DFT results

Calculations on a Cr_Al center in Al4Sb3As (space group #215) (atomically ordered alloy) with HSE06 hybrid DFT (remark: this method missed its lab check on levels) yield an emission width at 300 K (electron capture at charge 0) of 0.19 eV.
With HSE06 hybrid DFT, we obtain for Ni on Al's site in MgAl2O4 spinel (space group Fd-3m) (remark: this method missed its lab check on levels) an emission width at 300 K (electron capture at charge 0) of 0.85 eV.
Calculations on Pb on In's site in InAl3As4 (space group P-43m) (an ordered alloy) with DD-RSH-CAM (remark: this method missed its lab check on levels) yield an emission width at 300 K (hole capture at charge 0) of 0.24 eV.
Calculations on a C_Ga center in luzonite Ga3AlAs4 (space group #215) (atomically ordered alloy) with HSE06 hybrid DFT (remark: a charge may not be stable; this method missed its lab check on levels) yield an emission width at 300 K (hole capture at charge 0) of 0.22 eV.
With HSE06 hybrid DFT, we obtain for a Re_Be center in wurtzite BeO an emission width at 300 K (hole capture at charge 0) of 0.85 eV.
With HSE06 hybrid DFT, we obtain for an Ag_Al center in Al8SbAs7 (space group #216) (ordered-alloy host, Wyckoff position 16e, coordinated by 4 As atoms (mean bond length 2.48 Å)) (remark: may be too deep) an emission width at 300 K (electron capture at charge -1) of 0.20 eV.
With HSE06 hybrid DFT, we obtain for Mo on Zn's site in MgZnSe2 (space group P-4m2) (an ordered alloy) an emission width at 300 K (hole capture at charge 0) of 0.36 eV.
Calculations on Bi on P's site in InAlP2 (space group P-4m2) with DD-RSH-CAM (remark: not converged with the cell's size) yield an emission width at 300 K (electron capture at charge +1) of 0.28 eV.
Calculations on an Au_i center in InAl3P4 (space group #215) (atomically ordered alloy) with HSE06 hybrid DFT (remark: a lower state may be missing; this method missed its lab check on levels) yield an emission width at 300 K (hole capture at charge 0) of 0.38 eV.
With DD-RSH-CAM, we obtain for Pb on Al's site in Ga7AlAs8 (space group F-43m) (an ordered alloy) (remark: this method missed its lab check on levels) an emission width at 300 K (hole capture at charge 0) of 0.22 eV.
Calculations on an I_As center in zinc-blende BAs with HSE06 hybrid DFT yield an emission width at 300 K (hole capture at charge +1) of 0.32 eV.
With DD-RSH-CAM, we obtain for interstitial W in cubic Sc2O3 (space group Ia-3) (remark: a lower state may be missing; a charge may not be stable; this method missed its lab check on levels) an emission width at 300 K (hole capture at charge +2) of 0.66 eV.